Task: estimate the r²SCAN+rVV10//rev-vdW-DF2 result for Ti(CH3) adsorbed on the (110) facet of Al3Ti with Al as the terminating layer (remark: the same calculation in rev-vdW-DF2 missed its lab check).
Answer: formation energy E_f with respect to solid titanium and gaseous CH4 and H2 0.48 eV

Q: What does HISS give for interstitial O2 in an amorphous In–Ga–Zn oxide with atomic ratio In:Ga:Zn = 10:1:1 (for E_F at the CB minimum and a reservoir of O2 gas, at the edge of a void where it settles at charge 0 as triplet O2 with a 2.64 Å O–In bond, the remaining O having zero metal coordination) (remark: a learned potential made the glass; not checked against measurements, and a related check on crystals missed; without dispersion; one site in one model; includes a lasting rearrangement of the glass)?
A: The energy required to form the defect in charge state -2 is -0.75 eV.

Task: estimate the rev-vdW-DF2 result for Ru(OH) adsorbed on Ru(10-11) (remark: this method missed its lab check).
Answer: formation energy E_f with respect to solid ruthenium and gaseous H2O and H2 -0.15 eV

Task: estimate the rev-vdW-DF2 result for MoH2(cyclo[CCHCHCHCH])Cp adsorbed on Si-terminated Mo3Si(110) (remark: this method missed its lab check).
Answer: formation energy E_f with respect to solid molybdenum and gaseous CH4 and H2 9.36 eV

Q: What does rev-vdW-DF2 give for C_ad on Ni(111) (remark: this method missed its lab check)?
A: The E_f (vs. CH4(g), H2(g)) is 1.97 eV.

Q: What does DFT-r2SCAN give for interstitial F in amorphous In-Ga-Zn-O with an In:Ga:Zn atomic ratio of 1:2:1 (at a site where it rests at charge -1 as a fluoride ion, with F bonded to Ga at 1.81 Å, Fermi level at the conduction band minimum, against ½F2) (remark: a learned potential made the glass; not checked against measurements; one site in one model)?
A: The energy required to form the defect in charge state -1 is -3.32 eV.

Task: estimate the DD-PBE0 result for a single Cl-for-O substitution in a low-density model of amorphous InGaZnO4 at 5.24 g/cm³ (O position with first-shell Ga at 1.86, 1.90 Å and Zn at 2.03, 2.27 Å in the undefected host, E_F at the CB minimum, (1/2)Cl2 and (1/2)O2 as energy references) (remark: a learned potential made the glass; not checked against measurements; one site in one model).
Answer: energy required to form the defect in charge state +1 2.61 eV

Q: What does DFT-r2SCAN give for Cl_O in a-Ga2O3 (O site with original O–Ga bond lengths of 1.86, 1.94, 2.05 and 2.08 Å, E_F at the CBM, referenced to ½Cl2 and ½O2) (remark: a learned potential made the glass; not checked against measurements; one site in one model; includes a lasting rearrangement of the glass; a lower form of another sort isn't counted)?
A: The energy required to form the defect in charge state +1 is 2.83 eV.

Q: What does DFT-r2SCAN give for a peroxide defect (q = +2) formed by hole self-trapping in amorphous In-Zn oxide with In:Zn = 5:1 (localized within a few Å of an O site at the valence band maximum, originally coordinated by one Zn (1.90 Å) and two In (2.09, 2.22 Å), Fermi level at the CBM, referenced to the defect-free film) (remark: a learned potential made the glass; not checked against measurements, and a related check on crystals missed; one site in one model)?
A: The energy required to form the defect in charge state +2 is 1.45 eV.

Task: estimate the RPBE//rev-vdW-DF2 result for CH3CHCHCH2 adsorbed on the Mo (110) facet (remark: the same calculation in rev-vdW-DF2 missed its lab check).
Answer: E_f (vs. CH4(g), H2(g)) 3.40 eV

Task: estimate the HISS result for interstitial O in amorphous In-Ga-Zn oxide (In:Ga:Zn = 2:1:1) (at a site where it rests at charge 0 as a peroxide ion, with O bonded to Zn at 2.06 Å, In at 2.18 Å, In at 2.40 Å, and O bonded to In at 2.16 Å, In at 2.19 Å, Zn at 2.28 Å, Fermi level at the conduction band minimum, against ½O2) (remark: a learned potential made the glass; not checked against measurements, and a related check on crystals missed; one site in one model).
Answer: energy required to form the defect in charge state 0 0.89 eV and energy required to form the defect in charge state -2 -1.53 eV

Task: estimate the rev-vdW-DF2 result for Al(CH3)3I adsorbed on Al-terminated Al3Ta(110) (remark: this method missed its lab check).
Answer: E_f (vs. Al(s), CH4(g), HI(g), H2(g)) -0.43 eV

Task: estimate the RPBE//rev-vdW-DF2 result for CH3C(CH2)N adsorbed on N-terminated ε-TaN(10-11) (remark: the same calculation in rev-vdW-DF2 missed its lab check).
Answer: ΔE_f (vs. CH4(g), NH3(g), H2(g)) 2.21 eV

Q: What does DD-PBE0 give for a peroxo species hosting self-trapped holes (charge state +2) in amorphous In-Ga-Zn-O (cation composition 3:1:2) (mean over sites at the VBM, electron chemical potential at the CBM, referenced to the defect-free host film) (remark: a learned potential made the glass; not checked against measurements, and a related check on crystals missed)?
A: The energy required to form the defect in charge state +2 is 3.20 eV.

Task: estimate the RPBE//rev-vdW-DF2 result for CCHCH2CCCHC adsorbed on the Ir (111) facet (remark: the same calculation in rev-vdW-DF2 missed its lab check).
Answer: E_f (vs. CH4(g), H2(g)) 9.40 eV

Task: estimate the r²SCAN+rVV10//rev-vdW-DF2 result for SiICH3 adsorbed on the (10-12) facet of NbSi2 with Si as the terminating layer (remark: the same calculation in rev-vdW-DF2 missed its lab check; some starts fell apart, so it may be short-lived).
Answer: formation energy relative to CH4(g), SiH4(g), HI(g) and H2(g) -1.37 eV

Q: What does DFT-r2SCAN give for interstitial H near the interface of Si3N4 on the polar faces of GaN (5.4 Å into the GaN from interface 2, the N face, (000-1), of GaN against Si3N4, bonded to 1 Ga + 1 N at charge +1, bonded to 3 Ga at charge -1, Fermi level at the VBM of GaN, against H2 molecules) (remark: one site in one model; not checked against measurements)?
A: The formation energy of the +1 charge state is -0.08 eV and the formation energy of the -1 charge state is 4.24 eV.

Q: What does PBEsol on r²SCAN geometries give for neutral V_Ru in Ru1 Ti1 in Pm-3m (remark: not checked against measurements)?
A: The formation energy with μ_Ru = E_bulk(Ru) is 2.72 eV.

Task: estimate the DFT-r2SCAN result for N-doped amorphous Ga-Zn-O (one N_O, Ga:Zn = 1:1) (site: O, original coordination: 2 Ga (1.84, 1.86 Å) + 1 Zn (1.94 Å), Fermi level: CBM, reference states: ½N2 and ½O2) (remark: a learned potential made the glass; not checked against measurements, and a related check on crystals missed; one site in one model).
Answer: energy required to form the defect in charge state +1 5.72 eV and energy required to form the defect in charge state -1 4.01 eV

Task: estimate the rev-vdW-DF2 result for WO2(C2H4)Cl adsorbed on the W (110) facet (remark: this method missed its lab check; some starts fell apart, so it may be short-lived).
Answer: formation energy w.r.t. W(s) + CH4(g) + HCl(g) + H2O(g) + H2(g) -2.77 eV

Q: What does RPBE//rev-vdW-DF2 give for CH3CH2CHC adsorbed on TiN(100) exposing both N and Ti atoms (remark: the same calculation in rev-vdW-DF2 missed its lab check)?
A: The E_f (vs. CH4(g), H2(g)) is 5.50 eV.

Task: estimate the rev-vdW-DF2 result for SiClOH adsorbed on Si-terminated Mo5Si3(110) (remark: this method missed its lab check).
Answer: formation energy relative to H2O(g), SiH4(g), HCl(g) and H2(g) -2.67 eV

Task: estimate the r²SCAN+rVV10//rev-vdW-DF2 result for Rh(acac) adsorbed on Si-terminated MnP-type RhSi(011) (axes b < a < c) (acac: acetylacetonate) (remark: the same calculation in rev-vdW-DF2 missed its lab check).
Answer: E_f (vs. Rh(s), CH4(g), H2O(g), H2(g)) 4.04 eV

Q: What does DFT-r2SCAN give for interstitial Cl in amorphous In-Ga-Zn oxide (In:Ga:Zn = 1:4:1) (at a site where it rests at charge -1 as a chloride ion, with Cl bonded to Ga at 2.32 Å, In at 2.61 Å, Fermi level at the conduction band minimum, against ½Cl2) (remark: a learned potential made the glass; not checked against measurements; one site in one model; includes a lasting rearrangement of the glass)?
A: The energy required to form the defect in charge state -1 is -1.81 eV.

Task: estimate the RPBE//rev-vdW-DF2 result for Ru(chd) adsorbed on Al-terminated RuAl(100) (chd: 1,3-cyclohexadiene) (remark: the same calculation in rev-vdW-DF2 missed its lab check).
Answer: formation energy E_f with respect to solid ruthenium and gaseous CH4 and H2 6.79 eV

Task: estimate the DFT-r2SCAN result for the hydrogen interstitial (H_i) in the vicinity of the Si(001)–SiO2 interface (structural model 2) (7.3 Å into the Si from interface 1, bonded to 2 Si at charge +1, bonded to 1 Si at charge -1, Fermi level at the VBM of Si, against H2 molecules) (remark: one site in one model; its depth differs with its charge; not checked against measurements).
Answer: formation energy of the -1 charge state 2.20 eV

Task: estimate the HSE06+D3(BJ) result for interstitial H near the interface of h-BN on monolayer MoS2 (0.5 Å into the h-BN from interface 1, bonded to 1 N at charge +1, bonded to 1 S at charge -1, Fermi level at the VBM of monolayer MoS2, against H2 molecules) (remark: one site in one model; not converged with the cell's size; not checked against measurements).
Answer: formation energy of the +1 charge state -0.73 eV and formation energy of the -1 charge state 3.41 eV

Task: estimate the optB88-vdW//rev-vdW-DF2 result for SiFI2 adsorbed on Si-terminated IrSi(011) (axes b < a < c) (remark: the same calculation in rev-vdW-DF2 missed its lab check; some starts fell apart, so it may be short-lived).
Answer: formation energy relative to HF(g), SiH4(g), HI(g) and H2(g) -4.51 eV

Q: What does HISS give for Cl interstitial in amorphous Ga-Zn-O (Ga:Zn = 1:2) (at a site where it rests at charge -1 as a chloride ion, with Cl bonded to Zn at 2.27 Å, Fermi level at the conduction band minimum, against ½Cl2) (remark: a learned potential made the glass; not checked against measurements; one site in one model)?
A: The energy required to form the defect in charge state -1 is -2.33 eV.

Task: estimate the DFT-HSE06 result for V_O near the a-HfO2/a-InGaZnO4 interface (with the Fermi level at the a-InGaZnO4 VBM and O2 molecules as reference state, 0.7 Å into a-HfO2 from interface 2, bonds to 2 hafnium and 1 zinc) (remark: one site in one model; a lower structure may be missing; not checked against measurements).
Answer: formation energy of the +2 charge state -2.49 eV

Task: estimate the HISS result for interstitial H atom in the vicinity of the a-Al2O3/a-In3GaZn2O8 interface (on the a-In3GaZn2O8 side, 2.8 Å from interface 1, bonds: 1 O at charge +1, 1 In and 1 Zn at charge -1, Fermi level at the valence band maximum of a-In3GaZn2O8, chemical potential from H2 molecules) (remark: one site in one model; its depth differs with its charge; not checked against measurements).
Answer: formation energy of the +1 charge state -3.18 eV

Q: What does DFT-r2SCAN give for interstitial O in amorphous In-Ga oxide (In:Ga = 1:2) (at a site where it rests at charge 0 as a peroxide ion, with O bonded to Ga at 2.00 Å, In at 2.27 Å, and O bonded to Ga at 1.91 Å, Ga at 2.02 Å, Fermi level at the conduction band minimum, against ½O2) (remark: a learned potential made the glass; not checked against measurements, and a related check on crystals missed; a single hole may be bound too weakly; one site in one model)?
A: The energy required to form the defect in charge state -1 is 0.01 eV.